DFT results

1. KTlIn2I4 in P2/m, no. 10: hybrid DFT (HSE06) computed band gap 2.25 eV
2. CaRhIrP2 in P3221, no. 154: DFT (r2SCAN) DOS effective mass m_d* of the conduction band 1.5 m_0, effective DOS N_c (T = 300 K) 4.7e+19 cm⁻³, energy of the next conduction band above the lowest one 0.01 eV, valence-band hole effective mass 1.1 m_0, density-of-states mass m_d* for holes 3.7 m_0, valence band effective density of states N_v at 300 K 1.8e+20 cm⁻³